When Pd7Cu4Ga (space group #164) is calculated with GAM (remark: doubtful: the average over energy may be far from the value at the Fermi level itself, and can even change the other way), the mean density of states in a window of roughly ±0.4 eV centred on E_F is 0.529 states/eV per atom.
We ran DFT (r2SCAN) on a neutral vacancy on the Ge sublattice (next to 1 Ge, 2 Si and 1 Sn) in ordered Si0.5Ge0.4Sn0.1 (space group #8) (cell size N_atoms = 30) and found that its average outward displacement of the defect's nearest neighbors is -0.496 Å and its greatest distance moved by any host atom is 1.952 Å.
When Li replacing Pd (site 2 of 3) in La2Pd4AgSi3 (space group #115) (1 in every 16 substituted) is calculated with MS0 (remark: doubtful: it includes the strain energy of another functional's geometry), the substitutional energy is 1.2 eV.
We ran DFT (r2SCAN) on VGeO4 (space group #82) and found that its calculated largest energy gap near the Fermi level is 2.601 eV and its calculated HOMO-LUMO energy gap ΔE_HL is 0.632 eV.
When a neutral interstitial H atom in MgHf2O5 (space group #36) (relative to the pure elements, supercell of 32 atoms) is calculated with DFT (PBEsol), the formation enthalpy is 1.8 eV.
When BiScO3 (bismuth scandate) (space group #161) is calculated with DFT (PBEsol), the calculated band gap is 3.1 eV.
We ran r2SCAN+D3(BJ) on a neutral interstitial C atom in Hf5ZrN6 (space group #8) (cell size N_atoms = 36) and found that its mean density of states in a window of roughly ±0.4 eV centred on E_F is 0.229 states/eV per atom.
We ran rVV10 on a neutral S interstitial in ordered PbS0.25Se0.75 (space group #25) (relative to the pure elements, supercell of 32 atoms) and found that its formation enthalpy is 1.0 eV.
We ran hybrid DFT (HSE06) on Si replacing Ge (site 1 of 2) in HfTiGe2O8 (space group #3) (1 in every 8 substituted) and found that its calculated largest energy gap near the Fermi level is 4.354 eV and its calculated HOMO-LUMO energy gap ΔE_HL is 4.354 eV.
We ran hybrid DFT (HSE06) on a (100)-oriented surface of TaAl (space group #141) (9.8-Å-thick slab) and found that its mean density of states in a window of roughly ±0.2 eV centred on E_F is 0.533 states/eV per atom.
When a neutral W-on-Mo antisite in W2MoN3 (space group C2) (36-atom cell, from the pure elements) is calculated with DFT (PBEsol), the formation enthalpy is 0.5 eV.
When the (11-20) surface of Sc4GaC2Bi (space group P-6m2) (6.7 Å film) is calculated with DFT-LDA (remark: doubtful: it includes the strain energy of another functional's geometry), the E_surf is 1.4 J/m^2.
We ran hybrid DFT (HSE06) on NpCu2Ge2 (space group #139) and found that its calculated band gap is 0.0 eV.
We ran DFT-LDA on Zn4Al3 (space group #176) and found that its mean density of states in a window of roughly ±0.4 eV centred on E_F is 0.338 states/eV per atom.
We ran DFT (r2SCAN) on YRh2Sn (space group I4/mmm) and found that its cell parameter a is 4.497 Å, its c-axis lattice parameter is 7.120 Å, its density is 9.535 g/cm³, its average nearest-neighbor distance ⟨d_NN⟩ is 2.868 Å and its shortest interatomic distance d_min is 2.868 Å.
When a neutral interstitial Li atom in GaAlS3 (space group #62) (relative to the pure elements, supercell of 40 atoms) is calculated with DFT (PBEsol), the formation enthalpy is -0.5 eV.
When a neutral vacancy on the Li sublattice in LiScTi2O6 (space group #146) (relative to the pure elements, supercell of 40 atoms) is calculated with r2SCAN+D3(BJ) (remark: doubtful: it includes the strain energy of another functional's geometry), the formation enthalpy is 5.9 eV.
We ran r2SCAN+rVV10 on Cd replacing Cu in AgCu2PS4 (space group #121) (1 in every 8 substituted) and found that its substitutional energy is 1.2 eV.
When a neutral vacancy on the Ba sublattice in BaZn3Ga4 (space group #123) (relative to the pure elements, supercell of 32 atoms) is calculated with DFT (r2SCAN), the formation enthalpy is 3.5 eV.
We ran vdW-DF-C09 on a (100)-oriented surface of SrCaNb2O6 (space group #121) (11.2-Å-thick slab) and found that its mean density of states in a window of roughly ±0.2 eV centred on E_F is 0.355 states/eV per atom.
We ran r2SCANh on ScInGaAlN4 (space group #6) (remark: doubtful: it includes the strain energy of another functional's geometry) and found that its ΔE_mix vs. Pm ScIn2AlN4 and Pm ScGa2AlN4 is 40.55 meV atom⁻¹.
When Pd4Cu3Al2 (space group P-3m1) is calculated with BEEF-vdW (remark: doubtful: it includes the strain energy of another functional's geometry), the heat of formation is -0.5 eV/atom.
We ran HLE17 on an isolated sheet of Bi2Te3 (bismuth telluride) (space group #160) (1L) (remark: doubtful) and found that its directional harmonic mean hole mass ⟨1/m_h*⟩⁻¹ is 0.696 m_0.
When Bi replacing Sb in SbAsS3 (space group #62) (1 in every 8 substituted) is calculated with PET-MAD-S 1.6 (machine-learned potential) (remark: doubtful: it includes the strain energy of another functional's geometry), the substitutional energy is -0.3 eV.
We ran hybrid DFT (HSE06) on a (101)-oriented surface of CaNi2Cu4 (space group #139) (11.3-Å-thick slab) and found that its calculated band gap is 0.0 eV.
When the (100) surface of RbZnInAs2 (space group C2/m) (20.2 Å film) is calculated with DFT (PBEsol), the electron affinity is 3.4 eV.
When a neutral vacancy on the Hf sublattice in Y2HfP3 (space group #139) (relative to the pure elements, supercell of 30 atoms) is calculated with DFT (PBEsol), the formation enthalpy is 4.1 eV.
We ran DFT (PBEsol) on a neutral vacancy on the Cd sublattice in CaCdPH (space group #186) (cell size N_atoms = 32) (remark: doubtful: the moment doesn't fit the electron count, so bands are partly filled on this k-mesh) and found that its total spin magnetic moment of the cell is 0.714 μB and its largest on-site spin moment is 0.142 μB.
When a (110)-oriented surface of NiCu3 (space group #123) (5.3-Å-thick slab) is calculated with DFT (r2SCAN), the mean density of states in a window of roughly ±0.2 eV centred on E_F is 0.695 states/eV per atom.
We ran DFT-LDA on BaSr2CaO4 (space group #123) and found that its CBM effective mass is 0.51 m_0.
We ran HSE12s on the (101) surface of Sc2RuZn2 (space group I4/mmm) (9.4 Å film) (remark: doubtful) and found that its mean density of states in a window of roughly ±0.2 eV centred on E_F is 0.275 states/eV per atom.
When pseudobrookite-type iron dititanate is calculated with r2SCAN+rVV10, the largest on-site spin moment is 3.541 μB.